First-principles data

Q: What does HSE06 give for a (110) surface slab of ordered GaP0.5As0.5 (t ≈ 10 Å, outermost As atoms replaced with Sb)?
A: The conduction band minimum below the vacuum level is 3.82 eV.

Q: What does r²SCAN give for the (11-20) facet of In5NP4 (space group R3m) (slab thickness = 8.1 Å)?
A: The conduction band minimum below the vacuum level is 4.35 eV.

Q: What does HSE06 give for the (010) surface of K2ZrF6 (space group C2/c) (11.4 Å film)?
A: The conduction band minimum below the vacuum level is 0.67 eV.

Q: What does AM05 give for the (100) facet of Rb2PdH4 (space group I4/mmm) (slab thickness = 15.0 Å)?
A: The conduction band minimum below the vacuum level is 1.72 eV.

Task: estimate the r²SCAN+SOC result for the (100) facet of SrO3 (space group Aea2) (slab thickness = 11.7 Å).
Answer: conduction band minimum below the vacuum level 1.44 eV

Task: estimate the r²SCAN result for the (10-11) facet of BaGa3 (space group P63/mmc) (slab thickness = 3.6 Å).
Answer: conduction band minimum below the vacuum level 3.64 eV

Q: What does HSE06 give for the (100) surface of NdSF (space group P4/nmm) (3.9 Å film)?
A: The conduction band minimum below the vacuum level is 3.30 eV.

Q: What does HLE17 give for the (110) facet of ordered In0.5Al0.5S (space group C2/m) (slab thickness = 10.1 Å)?
A: The conduction band minimum below the vacuum level is 5.16 eV.

Q: What does HSE06 give for the (010) facet of FeSbSe (space group P21/c) (slab thickness = 6.0 Å)?
A: The conduction band minimum below the vacuum level is 4.39 eV.

Task: estimate the SOGGA result for the (010) facet of InAl2As3 (space group Cc) (slab thickness = 12.3 Å).
Answer: conduction band minimum below the vacuum level 4.08 eV

Q: What does r²SCAN+D3(BJ) give for the (110) facet of Mg2V2O7 (space group C2/m) (slab thickness = 5.0 Å)?
A: The conduction band minimum below the vacuum level is 4.67 eV.

Task: estimate the PBEsol result for the (100) facet of YTaO4 (space group Pmn21) (slab thickness = 10.6 Å) (remark: doubtful: the cells may differ in a second way, such as a distortion that only some of them made, so their differences needn't come from the stated change).
Answer: conduction band minimum below the vacuum level 2.98 eV